Calculations on $\mathrm{F_{O}}$ in Cu$_2$OSe [P-4m2, tetragonal] (doped with 12.5% fluorine) with DFT-PBE yield a unit-cell parameter a of 3.259 Å, a lattice parameter c of 5.936 Å, an average bond length at the dopant site (4 nearest neighbors) of 2.195 Å and a relative change in volume per atom of 1.244 %.
With DFT-PBE, we obtain for In$_5$GaAs$_6$ [Cm, monoclinic] a unit-cell parameter a of 7.489 Å, a b-axis length of 12.98 Å, a lattice parameter c of 7.491 Å, a mass density of 5.290 g cm⁻³, a mean nearest-neighbour (NN) spacing of 2.600 Å and a β (conventional cell) of 109.4 degrees.
Calculations on MgCdZn$_2$O$_4$ [Amm2, orthorhombic] with DFT (r2SCAN) yield a unit-cell parameter a of 3.323 Å, a b-axis length of 7.853 Å, a lattice parameter c of 8.269 Å, a mass density of 5.101 g cm⁻³, a mean nearest-neighbour (NN) spacing of 1.989 Å and a minimum nearest-neighbour distance of 1.966 Å.
With DFT-PBE, we obtain for ZrSiS [P4/nmm, tetragonal] a unit-cell parameter a of 3.545 Å, a lattice parameter c of 8.187 Å, a mass density of 4.886 g cm⁻³, a mean nearest-neighbour (NN) spacing of 2.612 Å and an average distance from Zr to its 9 nearest neighbors of 2.760 Å. In the lab, it shows a = 3.544 Å (tetragonal) and a density of 4.91 g/cm³ (tetragonal, directly measured density).